According to hybrid DFT (HSE06), the In_Ga defect (5-fold site) in ordered CaZn2Ga1.5Al0.5 in C222 (1 in 9) has a substitution energy of 0.37 eV. At the DFT (r2SCAN) level, the I_S defect in stannite-type CdCu2S4Sn (1 in 16) shows a substitution energy of 1.40 eV. According to rVV10, the Cl_S defect (site 3 of 3) in ordered W0.75Mo0.25S0.75Te1.25 in P1 (1 in 6) has a substitution energy of 1.06 eV. According to OFR2, Cd substituting for Fe in L12 FePd3 in Pm-3m (1 in 8) (remark: doubtful: it includes the strain energy of another functional's geometry) has a substitution energy of -0.69 eV. At the SevenNet-l3i5 (machine-learned potential) level, the Br_S defect in SSb2Se2 in R3m (1 in 7) (remark: doubtful: it includes the strain energy of another functional's geometry) shows a substitution energy of -0.86 eV. At the r2SCAN+D3(BJ) level, Cl substituting for S (site 1 of 2) in SnPtS2Te2 in P3m1 (1 in 8) shows a substitution energy of -0.25 eV. According to PET-OMat-S (machine-learned potential), the Te_Se defect in La4PtS2Se in P2/m (1 in 4) has a substitution energy of 1.07 eV. According to hybrid DFT (HSE06), the Pd_Sn defect in O4SnSr2 in P42/ncm (1 in 4) (remark: doubtful: it includes the strain energy of another functional's geometry) has a substitution energy of 4.23 eV. According to hybrid DFT (HSE06), the Bi_P defect in GaP (1 in 16) (remark: doubtful: it includes the strain energy of another functional's geometry) has a substitution energy of 1.72 eV. At the PET-OMAD-S (machine-learned potential) level, the Zn_In defect (site 3 of 3) in ordered In0.375Ga0.625P0.25As0.75 in P1 (1 in 6) shows a substitution energy of 0.17 eV. According to DFT (LDA), the P_S defect (site 1 of 2) in S3Sc4Si in I4/mmm (1 in 12) (remark: doubtful: it includes the strain energy of another functional's geometry) has a substitution energy of 1.18 eV. According to DFT (LDA), vanadium at the Ru position in modified-fluorite O2Ru (1 in 8) (remark: doubtful: it includes the strain energy of another functional's geometry) has a substitution energy of -3.10 eV.